{"formula": "amorphous SiO₂ with 4.1 OH per 100 Å² of surface", "case": "tricarbonyl(1,3-cyclohexadiene)ruthenium adsorbed on a full inhibitor layer of bis(dimethylamino)dimethylsilane (bound by SiMe2(NMe2)2 + H* → SiC4H12N* + C2H7N; 2.1 per nm²), 1.45 nm² cell, gas at 10 Pa", "xc": "transition-state theory on r2SCAN+rVV10", "remark": "not checked against measurements; one patch of a glass that a learned potential made; the slab has a lower form; with estimated vibrations", "log10 of the equilibrium fractional coverage by the intact molecule, ignoring reactions (250 °C)": -7.9}
{"formula": "La-doped wurtzite AlN with La on 4.17% of cation sites", "case": "stress-free, one quasi-random Al46La2N48 cell, single domain", "xc": "r2SCAN+rVV10", "remark": "not checked against measurements", "piezoelectric constant e33 [C/m²]": 1.55, "piezoelectric constant e31 [C/m²]": -0.58, "piezoelectric constant e15 [C/m²]": -0.42, "piezoelectric constant e31,f of a clamped film [C/m²]": -1.05}
{"formula": "C5Me5H adsorbed on hydroxylated α-Al2O3(0001), with 15.3 bridging OH per nm²", "case": "coverage 0.73 per nm², intact", "xc": "r2SCAN+rVV10", "remark": "not checked against measurements", "adsorption energy (negative if bound) [eV]": -1.00}
{"formula": "vapor-phase ligand metathesis of GeCl₄ with Si₂H₆ giving GeHCl₃ and SiH₃SiH₂Cl", "xc": "ωB97M-V//ωB97X-D3(BJ)", "remark": "not checked against measurements", "reaction enthalpy at 298 K [kJ/mol]": -26.9, "Gibbs energy of reaction at 100 °C and 1 bar [kJ/mol]": -37.6, "Gibbs energy of reaction at 200 °C and 1 bar [kJ/mol]": -40.4, "Gibbs energy of reaction at 300 °C and 1 bar [kJ/mol]": -43.0, "Gibbs energy of reaction at 400 °C and 1 bar [kJ/mol]": -45.6}
{"formula": "amorphous In-Ga-Zn oxide (In:Ga:Zn = 1:1:2)", "case": "O atom (bonded to 1 Ga and 2 Zn; 2.88 Å from the defect) at an O vacancy holding one H (charge +1; as H on metal; the missing O was bonded to 1 In, 1 Ga and 2 Zn; nearest metals Zn at 1.9 Å, Ga at 1.9 Å, In at 2.2 Å, Zn at 2.4 Å and In at 3.4 Å)", "xc": "HSE06 on r2SCAN geometries", "remark": "such values missed their lab check; a learned potential made the glass", "quadrupole coupling C_Q of ¹⁷O [MHz]": 4.85}
{"formula": "reaction MoH(EtCp)* → Mo(EtCp)* + H* on Mo(110)", "xc": "optB88-vdW//rev-vdW-DF2", "remark": "this method puts whole depositions too far uphill", "reaction energy (each species adsorbed separately) [eV]": 0.06}
{"formula": "Rh(111) surface, no adsorbates or surface termination groups", "case": "reaction H2 → H* + H* (dissociative adsorption), 0.99 nm² cell", "xc": "RPBE//r2SCAN+rVV10", "remark": "not checked against measurements; its electronic state is in doubt; r2SCAN+rVV10's magnetism here may be an artefact", "adsorption energy before reaction (negative if bound) [eV]": -0.21, "reaction energy (from the separated reactants to the product) [eV]": -0.69}
{"formula": "the gas-phase reaction Al(NHtBu)3 → Al(NHtBu)2 + NHtBu", "xc": "ωB97M(2)//PBE0-D3(BJ)", "remark": "not checked against measurements", "bond dissociation enthalpy at 298 K [kJ/mol]": 414.4}
{"formula": "V_O defect in the interface region of Al₂O₃ on Al₀.₂₅Ga₀.₇₅N(0001)", "case": "2.7 Å into the amorphous Al2O3 from interface 1, the Ga face, (0001), of Al0.25Ga0.75N against Al2O3, at a site bonded to 4 Al", "xc": "TASK", "remark": "one site in one model; a metastable level in HSE06; includes a wider rearrangement of the stack; the same calculation in HSE06 missed its lab check", "transition level above valence band of Al0.25Ga0.75N (+1/0) [eV]": 2.62}
{"formula": "two-atom system of uncharged S and Br in free space", "case": "lowest electronic state found, relative to the separate atoms", "xc": "scalar-relativistic r2SCAN", "remark": "not checked against measurements", "interaction energy (0.5 Å apart) [eV]": 1122.9, "interaction energy (0.6 Å apart) [eV]": 623.2, "interaction energy (0.7 Å apart) [eV]": 372.8, "interaction energy (0.8 Å apart) [eV]": 238.9, "interaction energy (0.9 Å apart) [eV]": 158.6, "interaction energy (1 Å apart) [eV]": 105.5}
{"formula": "InGaZnO4", "sg": "P2/m", "case": "Mg on Zn's site next to a vacancy of O, with its cations ordered, on the O site with 3 In + 1 Zn neighbours at a mean 2.12 Å, net spin 1 μB at charge +1 and 0 μB at charge 0, in a metastable form at charge 0", "xc": "HISS", "remark": "one charge is never the lowest (negative U); the pair isn't bound at some charges", "mass-weighted displacement ΔQ between the charge states (+1/0) [amu^½ Å]": 3.85, "largest displacement of an atom between the charge states (+1/0) [Å]": 0.19}
{"formula": "wurtzite AlN co-doped with Ti on 2.08% of cation sites and C on 2.08% of anion sites", "case": "stress-free, one quasi-random Al47TiCN47 cell", "xc": "r2SCAN+rVV10", "mean Bader charge of Al [e]": 2.50, "mean Bader charge of Ti [e]": 1.95, "mean Bader charge of N [e]": -2.49, "mean Bader charge of C [e]": -2.59}
{"formula": "amorphous La2Si2O7", "case": "reaction La-O + H2O → La-OH + H-O of one molecule with one La-O bond, at one 2.43 Å bond picked as typical, with the attacked La bonded to 8 O, and the leaving O to 1 Si and 2 La at angles of 108° and 157° to the bond", "xc": "transition-state theory on r2SCAN+rVV10", "remark": "not checked against measurements; a learned potential made the glass; other bonds change too; the search is unsure in glasses with a metal; rough, as the saddle's unstable mode wasn't resolved; no tunnelling or back reaction", "log10 of the rate constant in s⁻¹ (once the molecule is beside the bond, 400 °C)": 11.7, "log10 of the rate per bond in s⁻¹ (in equilibrium with the gas at 1 bar, 400 °C)": 2.9, "log10 of the rate constant in s⁻¹ (once the molecule is beside the bond, 900 °C)": 12.2, "log10 of the rate per bond in s⁻¹ (in equilibrium with the gas at 1 bar, 900 °C)": 3.6}
{"formula": "Si–N bond-breaking reaction of Si(NH₂)₃-NH₂ (a cluster representing silicon nitride) with F⁻ and NH₄⁺ in water", "case": "3 further explicit waters, etchant at 1 mol/L, its parts already together, associative path", "xc": "ωB97M-V/C-PCM//B3LYP-D4", "remark": "this method missed its lab check; ωB97M-V's Si-N barriers are far below those from measured etch rates", "Gibbs energy barrier at 25 °C (largest rise from the reactants or any minimum reached first) [kJ/mol]": 46.8, "log10 of the Eyring rate per bond in s⁻¹ (25 °C, 1 mol/L of preassociated etchant)": 4.6}
{"formula": "sinoite (disilicon dinitride oxide)", "case": "silicon-site tungsten (W(Si))", "xc": "HSE06", "remark": "spin-orbit coupling matters here, and is left out; less sure for a partly filled d or f shell; a charge may not be stable; the host's gap may be too narrow", "transition level above valence band (0/-1) [eV]": 4.93, "transition level below conduction band (0/-1) [eV]": 1.66, "transition level above valence band (-1/-2) [eV]": 4.95, "transition level below conduction band (-1/-2) [eV]": 1.65}
{"formula": "hexagonal lanthana", "sg": "P-3m1, No. 164", "case": "lanthanum-site scandium (Sc(La)), in its lowest form at each charge", "xc": "r2SCAN", "remark": "not checked against measurements", "lowest principal value of the elastic dipole (positive if it expands the crystal) (charge 0) [eV]": -7.6, "middle principal value of the elastic dipole (positive if it expands the crystal) (charge 0) [eV]": -7.6, "highest principal value of the elastic dipole (positive if it expands the crystal) (charge 0) [eV]": -2.1}
{"formula": "wurtzite AlN", "sg": "P63mc", "case": "Mo on Al's site, in its lowest form at each charge", "xc": "r2SCAN", "remark": "not checked against measurements", "lowest principal value of the elastic dipole (positive if it expands the crystal) (charge -1, Fermi level at the valence band top) [eV]": 3.8, "middle principal value of the elastic dipole (positive if it expands the crystal) (charge -1, Fermi level at the valence band top) [eV]": 15.7, "highest principal value of the elastic dipole (positive if it expands the crystal) (charge -1, Fermi level at the valence band top) [eV]": 18.6}
{"formula": "the aqueous cleavage of the Ti-O bond of Ti(OH)3-OTi(OH)3 (a cluster model of TiO2) by HF", "case": "3 further explicit waters, etchant at 1 mol/L, a path on which the metal first binds the new group", "xc": "B3LYP-D4/C-PCM", "remark": "this method missed its lab check; the metal has fewer neighbors than in many solids, so may react far more easily than its film; the metal may hold too few waters; ωB97M-V's barriers on metals are below measured ones; forms with a further bridge, which can be much lower, were left out", "Gibbs energy rise at 25 °C (between the two points that set ωB97M-V's barrier) [kJ/mol]": 42.6}
{"formula": "bare (0001) face of ruthenium", "case": "reaction C5H14NSi* + NH3 → SiMe3(NMe2) + NH2* at a full inhibitor layer of (dimethylamino)trimethylsilane (bound by SiMe3(NMe2) → SiC5H14N* + ½ H2; 1.9 per nm²), 1.57 nm² cell", "xc": "rev-vdW-DF2//r2SCAN+rVV10", "remark": "r2SCAN+rVV10 missed its lab check on layers' densities and losses", "activation barrier (from the adsorbed state) [eV]": 1.51, "transition-state energy (relative to the separated reactants) [eV]": 0.84, "reaction energy (from the separated reactants to the adsorbed products) [eV]": -0.39, "reaction energy (from the separated reactants to the separated products) [eV]": 0.37, "desorption energy of the gaseous product [eV]": 0.77}
{"formula": "F_O in amorphous In-Ga-Zn-O (In:Ga:Zn = 5:1:6)", "case": "at an O site originally bonded to Zn at 1.90 Å, Zn at 1.93 Å, In at 2.09 Å, Fermi level at the conduction band minimum, against ½F2 and ½O2", "xc": "HSE06", "remark": "a learned potential made the glass; not checked against measurements; one site in one model; the ion has left its site, so it's more like an interstitial near a neutral vacancy; includes a lasting rearrangement of the glass", "formation energy (charge -1) [eV]": 0.51}
{"formula": "alpha-gallium(III) oxide", "case": "iron interstitial (Feᵢ), in the growth that favours it most, with chemical potentials relative to the elements of 0 eV for Fe", "xc": "r2SCAN with HSE06 band edges", "remark": "a lower state may be missing; not checked against measurements", "formation energy with Fermi level at valence band top (charge +2) [eV]": -3.67, "formation energy with Fermi level at valence band top (charge +1) [eV]": 0.62}
{"formula": "iPrOH adsorbed on bare W(110)", "case": "coverage 0.88 per nm², intact", "xc": "vdW-DF2", "remark": "the same calculation in r2SCAN+rVV10 missed its lab check", "adsorption energy (negative if bound) [eV]": -0.81}
{"formula": "the gas-phase dissociation RhCp(CO)(CNMe) → RhCp(CNMe) + CO", "case": "CNMe: methyl isocyanide", "xc": "PBE0-D3(BJ)//ωB97X-D3(BJ)", "remark": "not checked against measurements; a ground state's spin is unsure", "bond dissociation energy at 0 K [eV]": 2.50}
{"formula": "addition CrO₂Cl₂(g) + H₂(g) → Cr(OH)₂Cl₂(g)", "xc": "transition-state theory with Eckart tunneling on PW6B95-D3(BJ)//ωB97X-D3(BJ)", "remark": "not checked against measurements; needs a change of spin, so may be far slower; may be far slower at low pressure; a path in another spin may be far faster", "log10 of the rate constant in cm³ molecule⁻¹ s⁻¹ (100 °C, singlet path, high-pressure limit)": -29.1, "log10 of the rate constant in cm³ molecule⁻¹ s⁻¹ (200 °C, singlet path, high-pressure limit)": -25.9, "log10 of the rate constant in cm³ molecule⁻¹ s⁻¹ (300 °C, singlet path, high-pressure limit)": -23.6, "log10 of the rate constant in cm³ molecule⁻¹ s⁻¹ (400 °C, singlet path, high-pressure limit)": -22.0}
{"formula": "slab of Pca2_1 Hf₀.₅Zr₀.₅O₂(001) in contact on both sides with the Si face of short-circuited MoSi₂(001) electrodes", "case": "8 cation planes thick, ordered alloy, tetragonal MoSi2 strained to fit the film, abrupt single-domain model, polarization counted from cubic fluorite, at the interface that the polarization points toward", "xc": "r2SCAN+rVV10", "remark": "not checked against measurements; the film reconstructed here", "areal density of contacts from the film's Hf to the electrode's Si [per nm²]": 7.6, "shortest length of contacts from the film's Hf to the electrode's Si [Å]": 2.72, "mean length of contacts from the film's Hf to the electrode's Si [Å]": 2.91, "areal density of contacts from the film's Zr to the electrode's Mo [per nm²]": 1.9, "shortest length of contacts from the film's Zr to the electrode's Mo [Å]": 3.40, "mean length of contacts from the film's Zr to the electrode's Mo [Å]": 3.40}
{"formula": "gaseous HCOCl", "case": "name: formyl chloride", "xc": "ωB97X-D3(BJ)", "zero-point energy [eV]": 0.528}
{"formula": "MoCl(ads) + H(ads) → Mo(ads) + HCl(ads) on Si-terminated Mo₅Si₃(110)", "xc": "RPBE//rev-vdW-DF2", "remark": "this method puts whole depositions too far uphill", "reaction energy (each species adsorbed separately) [eV]": 2.39}
{"formula": "two-atom system of uncharged As and Tc in free space", "case": "lowest electronic state found, relative to the separate atoms", "xc": "scalar-relativistic ωB97M-V", "remark": "not checked against measurements", "interaction energy (2.2 Å apart) [eV]": -2.261}
{"formula": "overlayer of SiH₃ species on the NiSi(010) slab terminated by both Ni and Si atoms (bulk axes b < a < c)", "case": "1.16 nm² cell", "xc": "rev-vdW-DF2", "remark": "the surface itself rearranges; at best metastable in rev-vdW-DF2", "work function (8.7 per nm²) [eV]": 4.63, "mean Bader charge per adsorbate (8.7 per nm²) [e]": -0.09}
{"formula": "zincblende gallium antimonide", "sg": "F-43m, No. 216", "case": "gallium-site chromium (Cr(Ga))", "xc": "DD-RSH-CAM", "remark": "a charge may not be stable; this method missed its lab check", "lowest stable charge [e]": -2}
{"formula": "Ir substitutional at the Mo site of freestanding single-layer 2H-MoSe₂", "xc": "HSE06", "most stable charge with Fermi level in mid gap [e]": 0.00, "highest stable charge [e]": 1, "lowest stable charge [e]": -1}
{"formula": "Sb substituting for Si at the coincidence interface of tetragonal MoSi2(110) with Si-terminated 3C-SiC(111)", "case": "one solute atom per 0.71 nm², matched at 4:9 surface cells, rotated by 0.1°, SiC strained by -2% and -2.3%", "xc": "PBEsol", "remark": "the same calculation in r2SCAN missed its lab check; an idealized interface, with no sites tried inside the SiC", "Rice-Wang change in the work of separation per solute atom (negative if embrittling) (solute on the MoSi2 fracture surface) [eV]": -1.23}